Crystal; Space group; System; Theory; Theoretical direct gap E_g,dir [eV]
sodium metathioantimonite (NaSbS2); -; (001) surface slab, thickness of about 11 Å, with substitution of the outermost Na by Tl; BEEF-vdW; 0.430
rhombohedral NbAlC2; R-3m; (11-20) surface plane, film thickness 6.2 Å; hybrid DFT (HSE06); 0.837
tetragonal ordered Rb0.8K0.2F; I4/mmm; (100) surface plane, film thickness 5.9 Å; hybrid DFT (HSE06); 5.728
monoclinic Rb2HOCl; P2_1/m; (010) surface plane, film thickness 8.8 Å; HSE12s; 4.880